Computed values

DFT (r2SCAN) gives monoclinic Bi<sub>2</sub>InSe<sub>4</sub>I (space group C2/m, No. 12) a lattice constant a of 13.33 Å, a lattice constant b of 4.084 Å and a lattice constant c of 10.05 Å.